First-principles data

With HSE06-D3//r²SCAN+rVV10, we obtain for H2 adsorbed on α-cristobalite SiO2(101) with 4.9 F per nm² (coverage 0.61 per nm², intact) (remark: not checked against measurements) an E_slab+ads − E_slab − E_ads,free of -0.08 eV.